W2MoSi6 (space group C222), +2.4% biaxial strain in the (100) plane
functional: MACE-MPA-0 (machine-learned potential)
lowest optical-branch frequency at the BZ center (negative for an imaginary mode): 108.8 cm⁻¹

O6Pb2SnTi (space group P4/mmm)
functional: SevenNet-0 (machine-learned potential)
lowest optical-branch frequency at the BZ center (negative for an imaginary mode): -208.2 cm⁻¹

3C-SiC (space group F-43m), +1.5% uniaxial strain along [110]
functional: SevenNet-l3i5 (machine-learned potential)
lowest optical-branch frequency at the BZ center (negative for an imaginary mode): 680.4 cm⁻¹

Nb3Sb (space group Pm-3n), -3.6% (001) biaxial strain
functional: CHGNet 0.3.0 (machine-learned potential)
lowest optical-branch frequency at the BZ center (negative for an imaginary mode): 75.44 cm⁻¹

Al5B2N7 (space group R3m)
functional: PET-OMat-S (machine-learned potential)
lowest optical-branch frequency at the BZ center (negative for an imaginary mode): 101.8 cm⁻¹

S (space group P3221)
functional: PBE+D3(BJ)
lowest optical-branch frequency at the BZ center (negative for an imaginary mode): 133.4 cm⁻¹

AuInS2, ultrathin sheet, lattice fixed to that of AuInSe2
functional: PET-OMAD-S (machine-learned potential)
lowest optical-branch frequency at the BZ center (negative for an imaginary mode): 20.84 cm⁻¹

AgK5Se3 (space group P-62m), +1.5% (0001) biaxial strain
functional: DFT (PBEsol)
remark: doubtful
lowest optical-branch frequency at the BZ center (negative for an imaginary mode): 35.03 cm⁻¹
⟨ε∞⟩: 4.339
static refractive index n(0) averaged over directions: 2.083

ordered Hg0.5Zn0.5Te (space group P-4m2), -3% (110) biaxial strain
functional: Stillinger-Weber (force field)
lowest optical-branch frequency at the BZ center (negative for an imaginary mode): 65.53 cm⁻¹

Ge2O6TiZr (space group Pmm2)
functional: DFT (PBE)
lowest optical-branch frequency at the BZ center (negative for an imaginary mode): -157.3 cm⁻¹
⟨ε∞⟩: 5.714
static refractive index n(0) averaged over directions: 2.390

RhY2Zn (space group P4/mmm), +1.5% (001) biaxial strain
functional: DFT (PBE)
lowest optical-branch frequency at the BZ center (negative for an imaginary mode): 85.40 cm⁻¹

AgLaO2 (space group R-3m), pressure: 10 GPa
functional: DFT (PBEsol)
lowest optical-branch frequency at the BZ center (negative for an imaginary mode): 82.38 cm⁻¹
⟨ε∞⟩: 5.216
static refractive index n(0) averaged over directions: 2.284
optical birefringence (extraordinary minus ordinary): -0.113

AlMo (space group Cmmm), on the lattice of TiMo
functional: DFT (PBE)
lowest optical-branch frequency at the BZ center (negative for an imaginary mode): -85.78 cm⁻¹

C11b NbSi2 (space group I4/mmm), -0.5% biaxial strain in the (001) plane
functional: PET-OMat-S (machine-learned potential)
lowest optical-branch frequency at the BZ center (negative for an imaginary mode): 246.9 cm⁻¹

GeMg2O6Si (space group R3)
functional: DFT (PBE)
lowest optical-branch frequency at the BZ center (negative for an imaginary mode): 229.1 cm⁻¹

As2Nb3P2Ta (space group Pmm2)
functional: PET-OMat-S (machine-learned potential)
lowest optical-branch frequency at the BZ center (negative for an imaginary mode): 74.26 cm⁻¹

O5SnW (space group Pm)
functional: SevenNet-0 (machine-learned potential)
lowest optical-branch frequency at the BZ center (negative for an imaginary mode): 16.80 cm⁻¹

Ca2O6SnTi (space group P4/mmm)
functional: MACE-MPA-0 (machine-learned potential)
lowest optical-branch frequency at the BZ center (negative for an imaginary mode): -156.9 cm⁻¹

As2Ga7P4Sb (space group Cm)
functional: GFN1-xTB (tight binding)
lowest optical-branch frequency at the BZ center (negative for an imaginary mode): 38.22 cm⁻¹

ordered InP0.25Sb0.75 (space group P-4m2)
functional: DFT (PBEsol)
lowest optical-branch frequency at the BZ center (negative for an imaginary mode): 35.43 cm⁻¹

As2In6PSb3 (space group Pm)
functional: DFT (PBEsol)
lowest optical-branch frequency at the BZ center (negative for an imaginary mode): 30.23 cm⁻¹

Cd2HgTe3 (space group I-4m2)
functional: revPBE
lowest optical-branch frequency at the BZ center (negative for an imaginary mode): 23.73 cm⁻¹

CoCuFe2 (space group Cmmm)
functional: MACE-MPA-0 (machine-learned potential)
lowest optical-branch frequency at the BZ center (negative for an imaginary mode): 113.7 cm⁻¹

PtMnSi (space group F-43m)
functional: SevenNet-l3i5 (machine-learned potential)
lowest optical-branch frequency at the BZ center (negative for an imaginary mode): 135.0 cm⁻¹

ordered Mg0.5Hg0.5Se (space group P3m1), uniaxial [1-100] strain of -0.75%
functional: vdW-DF-cx
lowest optical-branch frequency at the BZ center (negative for an imaginary mode): 33.37 cm⁻¹

B2 MgAg (space group Pm-3m), +1.5% biaxial strain in the (111) plane
functional: EAM (force field)
lowest optical-branch frequency at the BZ center (negative for an imaginary mode): 217.8 cm⁻¹

AlNbO6Pb2 (space group P4/mmm)
functional: PET-OMat-S (machine-learned potential)
lowest optical-branch frequency at the BZ center (negative for an imaginary mode): -79.20 cm⁻¹

α-quartz BeF2
functional: DFT (PBEsol)
lowest optical-branch frequency at the BZ center (negative for an imaginary mode): 87.49 cm⁻¹
⟨ε∞⟩: 1.832
static refractive index n(0) averaged over directions: 1.353
optical birefringence (extraordinary minus ordinary): 0.003
lab value: BeF2 (amorphous): refractive index 1.275 (at 589 nm)

ordered Ta0.5Nb0.5N (space group P-6m2), +1% (11-20) biaxial strain
functional: DFT (PBE)
lowest optical-branch frequency at the BZ center (negative for an imaginary mode): 134.3 cm⁻¹

PtSSe, ultrathin sheet, +0.8% in-plane biaxial strain
functional: rev-vdW-DF2
lowest optical-branch frequency at the BZ center (negative for an imaginary mode): 201.6 cm⁻¹

NaMgAs (space group P4/nmm), -0.5% uniaxial strain along [100]
functional: DFT (PBEsol)
lowest optical-branch frequency at the BZ center (negative for an imaginary mode): 89.26 cm⁻¹

ordered Mg0.5Cd0.5Te (space group P-4m2), uniaxial [001] strain of -2.4%
functional: DFT (PBE)
lowest optical-branch frequency at the BZ center (negative for an imaginary mode): 43.30 cm⁻¹